{"compound": "InGa2Al3As6", "space_group": "Pmm2", "method": "HSE", "theoretical widest gap near the Fermi level [eV]": 1.612, "theoretical gap between filled and empty levels [eV]": 1.612}
{"compound": "Hf2NbTe6", "system": "two-dimensional structure", "method": "optB88-vdW", "work function [eV]": 4.76}